Calculated properties

beta-Si3N4, arsenic at the nitrogen position, charge -3, spin 1/2, on the N site with 3 Si at a mean 1.74 Å, about C1 symmetry, nucleus: Si with 3 N at 1.80 to 1.98 Å and 1 As at 2.28 Å, 2.28 Å from the atom with the most spin | DD-PBE0 on HSE06 geometries (remark: this charge is never the stable one) | net spin on the atom (in its Voronoi cell): 0.110 electrons
m-HfO2, chromium at the hafnium position, charge -1, spin 3/2, about C1 symmetry, nucleus: Cr with 6 O at 1.92 to 2.23 Å, part of the defect and with the most spin | HSE06 hybrid DFT | net spin on the atom (in its Voronoi cell): 2.891 electrons | net s spin on the atom (in its PAW sphere): 0.023 electrons | net p spin on the atom (in its PAW sphere): 0.024 electrons | net d spin on the atom (in its PAW sphere): 2.843 electrons
Si, substitutional iridium dopant, charge 0, spin 1/2, about C3v symmetry, nucleus: Si with 1 Ir at 2.34 Å and 3 Si at 2.35 Å, 2.34 Å from the atom with the most spin | r²SCAN on HSE06 geometries | net spin on the atom (in its Voronoi cell): 0.185 electrons
4H-SiC, chromium at the silicon position, 4H polytype, charge -2, spin 2, on the quasi-cubic site of Si, about C3v symmetry, nucleus: C with 3 Si at 1.83 Å and 1 Cr at 2.05 Å, 2.05 Å from the atom with the most spin | r²SCAN on HSE06 geometries | net spin on the atom (in its Voronoi cell): -0.005 electrons
AlN, nitrogen-on-aluminum antisite defect, charge +3, spin 1/2, about Cs symmetry, nucleus: Al with 4 N at 1.88 to 1.91 Å, 4.77 Å from the atom with the most spin, mean of 2 alike | PBEsol on HSE06 geometries | net spin on the atom (in its Voronoi cell): 0.001 electrons
zinc blende SiGe (space group F-43m), phosphorus at the silicon position paired with hydrogen at an interstitial site, an ordered alloy, charge +1, spin 1/2, about C3v symmetry, nucleus: Ge with 4 Si at 2.39 to 2.40 Å, 3.62 Å from the atom with the most spin, mean of 3 alike | DD-PBE0 on HSE06 geometries (remark: this charge is never the stable one) | net spin on the atom (in its Voronoi cell): 0.023 electrons
alpha-quartz SiO2 (space group P3221), interstitial Cu, charge +2, spin 1/2, about C1 symmetry, nucleus: Si with 4 O at 1.57 to 1.69 Å, 2.76 Å from the atom with the most spin, the higher in isotropic coupling's size of 2 such | HSE06 hybrid DFT | net spin on the atom (in its Voronoi cell): -0.001 electrons | net d spin on the atom (in its PAW sphere): -0.001 electrons
HfZrO4 (space group Pc), hafnium–oxygen divacancy, polar orthorhombic phase, Hf and Zr in alternate (001) planes, charge -3, spin 1/2, on the O site with 2 Hf and 1 Zr at a mean 2.11 Å, about C1 symmetry, nucleus: Hf with 7 O at 2.04 to 2.24 Å, 3.4 Å from the atom with the most spin | DD-PBE0 on HSE06 geometries | net spin on the atom (in its Voronoi cell): 0.004 electrons
beta-Ga2O3 (space group C2/m), Zn on Ga's site, charge +1, spin 1, on the Ga site with 4 O at a mean 1.84 Å, about Cs symmetry, nucleus: Ga with 6 O at 1.92 to 2.06 Å, 2.04 Å from the atom with the most spin, mean of 2 alike | HSE06 hybrid DFT | net spin on the atom (in its Voronoi cell): -0.005 electrons | net s spin on the atom (in its PAW sphere): -0.003 electrons | net p spin on the atom (in its PAW sphere): -0.005 electrons
cubic Y2O3, nitrogen at the oxygen position, charge +3, spin 1, about C1 symmetry, nucleus: Y with 5 O at 2.15 to 2.38 Å and 1 N at 2.45 Å, 2.45 Å from the atom with the most spin | PBEsol on HSE06 geometries (remark: this charge is never the stable one) | net spin on the atom (in its Voronoi cell): 0.031 electrons